Bi2S6O21 in P-1, no. 2, Sn incorporated on the Bi sublattice, atomic position 2i: 0.09, 0.09, 0.27; HSE06; ε(+1/-1) − E_v: 2.32 eV; E_c − ε(+1/-1): 3.70 eV
Ca3Ge2As4 in P21/c, no. 14, N incorporated on the As sublattice, 4e (0.03, 0.69, 0.22), under optimal growth conditions for forming this defect; r2SCAN with HSE06 band edges; defect formation energy E^f for a mid-gap Fermi level: 1.57 eV
ZnBeTe2 in I-42d, no. 122, (101) facet, outermost layer half a layer of Zn, subsurface Te, from the bulk band edges; r2SCAN+rVV10; ionization energy: 5.39 eV
Ag2Mo2O7 in P-1, Er on Ag's site, site 2i at 0.23 0.73 0.54, in equilibrium with the phases into which the crystal would decompose; r2SCAN with HSE06 band edges (remark: further charges may be stable); defect formation energy E^f for a mid-gap Fermi level: 1.29 eV
Ti2Bi in I4/mmm, no. 139, (101) facet, outermost layer half a layer of Ti, subsurface Bi; r2SCAN; outward displacement of the outermost Ti atoms relative to the slab centre: -0.84 angstrom
Li2O in Pnma, Li vacancy, site 4c at 0.01 0.25 0.16, in the growth that favours it most; r2SCAN with HSE06 band edges (remark: further charges may be stable); defect formation energy at the valence band maximum (q = 0): 0.78 eV; defect formation energy at the valence band maximum (q = -1): 2.10 eV
Ba2NbWO6 in Fm-3m, no. 225, (110) facet, outermost layer half a layer of O, subsurface Ba2NbWO2; r2SCAN+U; surface energy: 1.48 J/m2
hexagonal molybdenum ditelluride, Mo self-interstitial; DD-RSH-CAM; ε(+2/+1) − E_v: 0.26 eV; E_c − ε(+2/+1): 0.88 eV
6H-BaRuO3 in P63/mmc, (0001) surface, ending in half a plane of Ru over 3 O; r2SCAN; outward displacement of the outermost Ru atoms relative to the slab centre: -0.60 angstrom
zinc-blende ZnTe, complex of Cl incorporated on the Te sublattice and the Te vacancy; HSE06 (remark: the host may rearrange around Cl_Te–v_Te(+1); Cl_Te–v_Te(0) can rearrange into a lower defect; the host may rearrange around Cl_Te–v_Te(0)); metastable ε(+1/0) − E_v: 1.67 eV; metastable E_c − ε(+1/0): 0.57 eV
orthorhombic copper cadmium germanium selenide, Sm incorporated on the Cd sublattice, at the chemical potential limit most favorable to the defect; r2SCAN with HSE06 band edges (remark: further charges may be stable); defect formation energy at the valence band maximum (q = +1): 0.81 eV; defect formation energy at the valence band maximum (q = -1): 2.88 eV
V5S8 in C2/m, (11-1) surface, ending in S over S and V; r2SCAN; atom-projected moment m of the V atoms closest to the surface: 1.19 μB
InAl2P3 in Cc, (010) surface, ending in InAlP over P; r2SCAN; surface energy: 0.89 J/m2
LaCr2Al20 in Fd-3m, no. 227, (111) facet, outermost layer 3 Al, subsurface CrAl3; r2SCAN; work function: 4.36 eV
DySb in Fm-3m, (110) surface, ending in DySb over DySb; r2SCAN+rVV10; work function: 4.10 eV
ScCrO2Cl2 in Pmm2, no. 25; HSE06; computed band gap energy E_g of the free-standing monolayer: 3.65 eV